- MFM capacitor at 0 V (ferroelectric: Pca21 Hf0.5Zr0.5O2 (111), both electrodes: Rh (111)), 6 cation planes thick, ordered alloy, fcc Rh strained to fit the film, abrupt single-domain model, polarization counted from cubic fluorite, with 1/2 O added and 1/2 H added for each outermost cation at its top interface, polarized toward the top interface, at the interface that the polarization points toward: r2SCAN+rVV10 (remark: not checked against measurements) areal density of O-H bonds 2.2 per nm², shortest length of O-H bonds 1.00 Å, mean length of O-H bonds 1.00 Å